First-principles data

DFT (PBEsol) run on tetragonal Cu2ZrF8 (I422), (101) facet, 14.1 Å thick finished: max. atomic spin moment ms = 0.722 μB
HSE06 hybrid DFT run on tetragonal USbSe (P4/nmm), (100) facet, 6.1 Å thick (remark: doubtful: differences from other cells or methods may come from unequal k-meshes, smearings or other settings) finished: max. atomic spin moment ms = 2.392 μB
HSE06 hybrid DFT run on tetragonal SrMoF6 (I4/m), (110) facet, 8.7 Å thick finished: max. atomic spin moment ms = 1.733 μB
TM run on orthorhombic MnGaAlO4 (Cmcm) (remark: not the ground state) finished: max. atomic spin moment ms = 0.955 μB
r2SCAN meta-GGA run on KSmF4 (Pnma), (001) surface, 15.3 Å film finished: max. atomic spin moment ms = 4.804 μB
HSE06 hybrid DFT run on weberite-type Ca2Sb2O7, Ir_Sb (site 1 of 2), 1 in every 8 substituted (remark: doubtful: differences from other cells or methods may come from unequal k-meshes, smearings or other settings) finished: max. atomic spin moment ms = 1.035 μB
vdW-DF2 run on CdNiF4 (Cmmm), (010) surface, 10.4 Å film finished: max. atomic spin moment ms = 1.698 μB
r2SCAN+D3(BJ)-ATM run on tetragonal ZrGeO4 (I4_1/a), Bi_Zr, 25% Bi doping finished: max. atomic spin moment ms = 0.170 μB
r2SCAN+rVV10 run on orthorhombic ScAg2CoF7 (Imma) (remark: not the ground state) finished: max. atomic spin moment ms = 2.656 μB
PBEsol+SOC run on rhombohedral LiDySe2 (R-3m), (11-20) facet, 4.0 Å thick finished: max. atomic spin moment ms = 4.659 μB
r2SCAN+rVV10 run on tetragonal BaLaNiRuO6 (I-4), (100) facet, 5.5 Å thick (remark: doubtful: the run may have ended in a false, metastable or unconverged electronic or spin state) finished: max. atomic spin moment ms = 1.493 μB
r2SCAN meta-GGA run on cubic CuSbF6 (Fm-3m), Cu_Sb^{×}, 32-atom host supercell finished: max. atomic spin moment ms = 0.814 μB
DFT-LDA run on tetragonal Cs2NiPdC4N4Br2 (I4/mmm) finished: max. atomic spin moment ms = 1.444 μB
rVV10+SOC run on orthorhombic GdSI (Pmmn), sheet, 2-layer-thick film finished: max. atomic spin moment ms = 6.718 μB, maximum absolute local orbital moment = 0.035 μB
EV93 run on Mg3BN3 (P4/mmm), Cu substituting for Mg (5-fold site), 1 in 24 finished: max. atomic spin moment ms = 0.145 μB
HSE06 hybrid DFT run on tetragonal EuCuOSe (P4/nmm) finished: max. atomic spin moment ms = 5.898 μB
HSE03 run on tetragonal Cs2IrFCl5 (I4mm), (100) facet, 14.2 Å thick finished: max. atomic spin moment ms = 0.586 μB
DFT (PBEsol) run on tetragonal Al3BN2P2 (P-4m2), Va_N^{×}, 64-atom host supercell (remark: doubtful: the result may have an error that comes from the set-up or the analysis) finished: max. atomic spin moment ms = 0.053 μB
r2SCAN meta-GGA run on α-Gd2NCl3 finished: max. atomic spin moment ms = 6.762 μB
DFT-LDA run on trigonal Rb2LiMnH6 (P-3m1) finished: max. atomic spin moment ms = 2.009 μB
r2SCAN meta-GGA run on Ba4IrO6 (R-3c) finished: max. atomic spin moment ms = 0.511 μB
r2SCAN+D3(BJ) run on Y2O2BrI (P4mm), Te substituting for Br, 1 in 4 (remark: doubtful: differences from other cells or methods may come from unequal k-meshes, smearings or other settings) finished: max. atomic spin moment ms = 0.645 μB
HSE03 run on monoclinic Y2NiF8 (C2/m), (110) facet, 11.0 Å thick finished: max. atomic spin moment ms = 1.790 μB
DFT (PBEsol) run on tetragonal Na2MnSnSe4 (P-4) finished: max. atomic spin moment ms = 4.113 μB